Simulation summary

Task: estimate the HSE06 (relaxed in HSE06) result for the Cl_O defect in amorphous InGaZnO4 (remark: a learned potential made the glass; not checked against measurements; a lower hop is often missed; one hop doesn't show how mobile it is).
Answer: SD of the lowest hop barrier over sites, Cl hopping at charge +1 0.88 eV